Simulation summary

[r²SCAN] Mn3N2 (P4/mmm, #123), Fe-for-Mn substitution (Fe_Mn) (5-fold site), 1 in 24: a-axis lattice constant = 2.957 Å, lattice parameter c = 12.05 Å, average distance from the dopant site to its 5 nearest neighbors = 2.107 Å, relative change in volume per atom = -0.384 %
[r²SCAN] Ga3PdPt2Mg3 (P31m, #157): a-axis lattice constant = 6.947 Å, lattice parameter c = 3.601 Å